Simulation summary

* BaNb8O14 (space group Pbam), (110) surface, ending in Ba2O2 over Nb, from the bulk band edges: r²SCAN valence band maximum below the vacuum level 2.9 eV
* monoclinic hafnium(IV) oxide (space group P21/c, No. 14), Ba–Lu complex (Ba(Hf)–Lu(Hf)): HSE06 (remark: the host may rearrange around Ba_Hf–Lu_Hf(0); the host may rearrange around Ba_Hf(+1); a lower state of Ba_Hf(+1) may be missing) binding energy ((Ba(Hf)–Lu(Hf))^0 from Ba(Hf)^+ + Lu(Hf)^-, energy cost of separating the pair) 0.44 eV
* tetragonal Nb4O5 (space group P42/nmc, No. 137): r²SCAN energy above the hull (EAH) 14 meV per atom, atomization energy per atom 6.85 eV per atom, mass density 7.02 g/cm^3
* ZnGa2O4 (space group Imma), (011) surface, ending in half a plane of Zn2Ga over O: r²SCAN surface energy γ 1.7 J m-2